Simulation summary

According to PBEsol (partly with r2SCAN force constants) + T-matrix and Boltzmann transport, carbon vacancies in 4H-SiC (4H polytype, quasi-cubic (k) C site, charge +2, no free-carrier scattering, averaged over directions) (remark: the same calculation in r2SCAN missed its lab check on dopants that give free carriers; the defect's scattering is probably a little low; from a small supercell, whose images affect the defect strongly; a lower structure may have been missed; this charge state may not be the stable one) has a critical defect concentration for a 10% drop in κL at room temperature of 2.4e+18 cm^-3 and a critical defect concentration for a 50% drop in κL at room temperature of 5.1e+19 cm^-3.